DFT results

## α-alumina, Ga dopant on an Al site adjacent to a Hf dopant on an Al site (GaAl–HfAl), ground-state structure at each charge state q
r2SCAN meta-GGA results
remark: not checked against measurements
lowest diagonal component of the elastic dipole tensor in its principal axes, for charge state -1 and a Fermi level at the valence band edge (positive if it swells the crystal): 22.7 eV
intermediate principal double-force moment of the defect (elastic dipole, positive = expansive), charge -1, Fermi level at the top of the valence band: 40.8 eV
elastic dipole tensor, max. principal value (q = -1, EF at VBM, > 0 for expansion): 40.8 eV

## 4H-silicon carbide (space group P6₃mc), Re dopant on a Si site (ReSi), ground-state structure at each charge state q
HSE06 hybrid DFT results
remark: not checked against measurements
lowest diagonal component of the elastic dipole tensor in its principal axes, for charge state -1 and a Fermi level at the valence band edge (positive if it swells the crystal): 9.6 eV
intermediate principal double-force moment of the defect (elastic dipole, positive = expansive), charge -1, Fermi level at the top of the valence band: 9.6 eV
elastic dipole tensor, max. principal value (q = -1, EF at VBM, > 0 for expansion): 12.7 eV

## polar orthorhombic hafnium oxide (space group Pca2₁), Mg dopant on a Hf site adjacent to a Sc dopant on a Hf site (MgHf–ScHf), ground-state structure at each charge state q
DD-r2SCAN results
remark: the pair may not be bound; not checked against measurements
lowest diagonal component of the elastic dipole tensor in its principal axes, for charge state -3 and a Fermi level at the valence band edge (positive if it swells the crystal): 0.6 eV
intermediate principal double-force moment of the defect (elastic dipole, positive = expansive), charge -3, Fermi level at the top of the valence band: 8.8 eV
elastic dipole tensor, max. principal value (q = -3, EF at VBM, > 0 for expansion): 10.8 eV